Calculated properties

With r2SCAN with HSE06 band edges, we obtain for Hf-site Nb in ordered Sr₀.₇₅Ca₀.₂₅HfO₃ (space group Pm) (2c site (0.49, 0.25, 0.97)) (remark: further charges may be stable) a transition level ε(0/+) measured from the VBM of 4.41 eV, a transition level ε(0/+) measured down from the CBM of 1.50 eV, a transition level ε(-/0) measured from the VBM of 4.86 eV, a transition level ε(-/0) measured down from the CBM of 1.04 eV, a transition level ε(2-/-) measured from the VBM of 5.42 eV and a transition level ε(2-/-) measured down from the CBM of 0.49 eV. With DFT-HSE06, we obtain for Sc-site Zr in thortveitite-type Sc₂Si₂O₇ a transition level ε(0/+) measured from the VBM of 5.36 eV and a transition level ε(0/+) measured down from the CBM of 1.03 eV. With r2SCAN with HSE06 band edges, we obtain for a Sc-on-Al antisite defect in orthorhombic perovskite AlScO₃ (at the allowed chemical potentials that minimize its formation energy) a formation energy ΔEf with the Fermi level at the center of the bandgap of 1.32 eV. With DFT-r2SCAN, we obtain for Ti₂YO₅ (space group Pmmn) a ΔHf of -3.43 eV atom⁻¹.